When orthorhombic Na2TlInBr4 [Imma] is calculated with HSE, the volume is 32.4 Å³ per atom. When monoclinic C6FI2N3O6 [C2] (under 2 GPa) is calculated with HSE06+D3, the lattice constant a is 10.37 Å, the lattice constant b is 8.455 Å, the lattice constant c is 6.092 Å, the density is 3.061 g/cm³, the mean distance to the nearest neighbour is 1.370 Å and the longest distance from C to its first shell of neighbours is 1.469 Å.